DFT results

Compound & Symmetry & System & Method & Remark & Smallest-magnitude ¹¹B A-tensor principal component [MHz] & Intermediate-magnitude principal value of A(¹¹B) [MHz] & Principal ¹¹B hyperfine coupling constant with the largest absolute value [MHz] & Core polarisation term of the ¹¹B isotropic HFCC [MHz] \\
\hline
h-BN & P63/mmc & B on N's site next to N on B's site, at the measured lattice, charge +1, spin 1/2, about Cs symmetry, nucleus: B with 3 N at 1.44 to 1.54 Å, 1.54 Å from the atom with the most spin & hybrid DFT (HSE06) & in a test radical the isotropic part was over 25% off the all-electron value & -8.81 & -13.9 & -14.3 & 1.41 \\